Computed values

According to r²SCAN+U, the (100) surface plane of orthorhombic Na2UO2(BO3) in #63 (NaO termination above UO3B) has an outward relaxation of surface O atoms relative to the slab center of 0.03 Å and an outward relaxation of surface Na atoms relative to the slab center of -0.18 Å.
At the HSE06 hybrid DFT level, the (30-1) monoclinic LaY3Se6 surface in #11 (Se termination above 2 Se, from the bulk band edges) shows a conduction band minimum below the vacuum level of 4.8 eV.
At the r²SCAN+rVV10 level, AgMg2AlSe4 in I-42m shows a volume per atom of 25 Å3/atom.
At the r²SCAN+rVV10 level, the point defect Vac_S^{0} in orthorhombic tantalum nickel sulfide in #63 (Wyckoff position 8f (0, 0.35, 0.05), in the S-rich limit) shows a formation energy E_f of 2.7 eV.
At the r²SCAN+rVV10 with HSE06 band edges level, the point defect Ge_As in α-diarsenic triselenide (atomic position 4e: 0.37, 0.2, 0.76) shows an E_ZPL (electron capture, initial charge 0) of 1.27 eV, a relaxation energy for electron capture in charge state 0 of 0.50 eV, an average vibrational quantum for electron capture by a centre of charge 0 of 18 meV, a lower bound on the electron–phonon coupling strength (Huang–Rhys S) for electron capture at defect charge 0 of 27.0, a classical electron capture barrier for charge state 0 of 0.31 eV and a luminescence peak if a centre of charge 0 captures an electron radiatively of 0.78 eV.
At the r²SCAN+rVV10 level, the (001) tetragonal In2SnSe surface in #122 (half a layer of In termination above SnSe) shows a surface formation energy of 0.6 J/m^2.
At the r²SCAN with HSE06 band edges level, interstitial Si in YSi3N5 in P212121 (in the growth that favours it most) shows a ΔEf(q = +4) with the Fermi energy at the VBM of -4.85 eV, a ΔEf(q = +3) with the Fermi energy at the VBM of -2.76 eV, a ΔEf(q = +2) with the Fermi energy at the VBM of -1.14 eV, a ΔEf(q = +1) with the Fermi energy at the VBM of 1.38 eV, a ΔEf(q = 0) with the Fermi energy at the VBM of 4.59 eV and a ΔEf(q = -1) with the Fermi energy at the VBM of 9.23 eV.
At the r²SCAN+rVV10 level, the (100) surface of Cs2KTbCl6 in Fm-3m (ending in half a plane of Cs over Cl, from the bulk band edges) (remark: 4f levels left out) shows a conduction band minimum below the vacuum level of 0.7 eV.